Relaxed structures from a DFT study of H on C's site in SiC (P63mc)

They can include metastable forms and reference structures, such as a clean host or a free molecule. Learned potentials proposed many of the starting structures, and made any amorphous part.

A periodic cell (C47HSi48, charge -3), relaxed in r2SCAN with forces of up to 0.18 eV/Å left:
96
Lattice="0 0 10.0772 9.2335 5.3309 0 0 10.6619 0" pbc="T T T"
Si 1.555 2.665 0.019
Si 4.639 2.685 0.019
Si 0.014 5.339 0.012
Si 3.095 5.341 0.017
Si 6.208 5.361 0.041
Si 1.539 8.008 0.01
Si 4.624 8.015 0.012
Si 7.699 8.001 0.011
Si 3.08 10.687 0.019
Si 6.167 10.683 0.018
Si 7.74 13.369 0.041
Si 0.101 0.063 0.212
H 8.265 4.779 1.111
C 1.537 2.667 1.898
C 4.62 2.674 1.902
C 0.001 5.327 1.897
C 3.081 5.321 1.901
C 6.142 5.349 1.929
C 1.559 7.934 1.885
C 4.607 8.011 1.897
C 7.643 8.056 1.886
C 3.072 10.67 1.898
C 6.144 10.68 1.901
C 7.696 13.319 1.928
Si 9.14 6.951 2.389
Si 1.348 9.782 2.385
Si 3.063 1.776 2.513
Si 1.535 4.424 2.519
Si 4.63 4.454 2.526
Si 3.077 7.104 2.516
Si 6.153 7.116 2.519
Si 4.592 9.789 2.519
Si 7.684 9.786 2.517
Si 9.232 12.445 2.518
Si 6.167 12.457 2.525
Si 7.858 4.544 2.56
C 0.003 1.783 4.402
C 3.082 1.787 4.417
C 4.616 4.449 4.428
C 1.54 4.455 4.42
C 0.003 7.118 4.422
C 3.085 7.114 4.417
C 6.159 7.117 4.423
C 1.539 9.785 4.4
C 4.621 9.78 4.419
C 7.697 9.789 4.417
C 6.155 12.445 4.427
C 7.678 4.441 4.48
Si 0.003 0.01 5.03
Si 1.525 2.667 5.022
Si 4.618 2.674 5.045
Si 0.004 5.345 5.04
Si 3.082 5.34 5.042
Si 1.546 8.028 5.021
Si 4.624 8.003 5.04
Si 7.719 7.999 5.022
Si 3.065 10.66 5.022
Si 6.159 10.672 5.042
Si 6.165 5.332 5.053
Si 7.693 13.346 5.053
C 0.015 0.016 6.931
C 1.549 2.682 6.92
C 4.63 2.68 6.939
C 0.008 5.343 6.933
C 3.088 5.345 6.933
C 6.161 5.348 6.943
C 1.551 8.008 6.918
C 4.625 8.008 6.933
C 7.705 8.013 6.918
C 3.091 10.673 6.92
C 6.166 10.675 6.933
C 7.706 13.334 6.942
Si 1.552 0.903 7.567
Si 0.011 3.561 7.562
Si 3.086 3.565 7.569
Si 6.177 3.573 7.58
Si 1.549 6.236 7.564
Si 4.633 6.232 7.579
Si 7.716 6.237 7.582
Si 0.019 8.905 7.581
Si 3.083 8.902 7.562
Si 6.169 8.896 7.564
Si 4.624 11.562 7.569
Si 7.708 11.568 7.579
C 1.597 0.929 9.421
C 7.717 6.26 9.44
C 0.04 8.894 9.438
C 0.014 3.566 9.459
C 3.1 3.573 9.461
C 6.184 3.577 9.477
C 1.559 6.221 9.454
C 4.634 6.236 9.47
C 3.089 8.901 9.458
C 6.161 8.911 9.454
C 4.639 11.57 9.461
C 7.712 11.568 9.47
